Calculated properties

orthorhombic Rb<sub>2</sub>PdF<sub>2</sub>I<sub>2</sub> [Pmm2, No. 25]; LAK (remark: doubtful: it includes the strain energy of another functional's geometry); formation energy: -1.86 eV/atom
rhombohedral scandium indium oxide (Sc<sub>2</sub>InO) [R-3m, No. 166]; DFT-r2SCAN; formation energy: -1.84 eV/atom
monoclinic Zn<sub>4</sub>Pb<sub>2</sub>Se<sub>4</sub>TeS [Cm, No. 8]; PET-MAD-S 1.6 (machine-learned potential); formation energy: -0.66 eV/atom
tetragonal intermetallic Ag<sub>3</sub>Cu [P4/mmm, No. 123]; DFT (LDA) (remark: doubtful: it includes the strain energy of another functional's geometry); formation energy: 0.09 eV/atom
Rb2AuAgSe2 [C2/m]; optB88-vdW; formation energy: -0.73 eV/atom
orthorhombic PbGe<sub>2</sub>S<sub>6</sub> [Fdd2, No. 43]; DFT-PBEsol; formation energy: -0.23 eV/atom
orthorhombic tin nitride (Sn<sub>3</sub>N<sub>4</sub>) [Pnma, No. 62]; PET-MAD-S 1.6+D3(BJ) (machine-learned potential); formation energy: 0.16 eV/atom
hexagonal intermetallic CrAl<sub>2</sub> [P6/mmm, No. 191]; DFT-HSE06; formation energy: 0.39 eV/atom
BaTiP2O8 [P-3m1]; r2SCAN+D3(BJ); formation energy: -2.98 eV/atom
tetragonal intermetallic Ir<sub>2</sub>CdGa [P4/mmm, No. 123]; mBEEF; formation energy: -0.10 eV/atom
orthorhombic hafnium tin oxide (HfSn<sub>3</sub>O<sub>8</sub>) [Pmmm, No. 47]; r2SCAN+D3(BJ); formation energy: -2.39 eV/atom
orthorhombic Ni<sub>2</sub>MoWGe<sub>4</sub>Si<sub>4</sub> [C222, No. 21]; vdW-DF (remark: doubtful: it includes the strain energy of another functional's geometry); formation energy: 0.38 eV/atom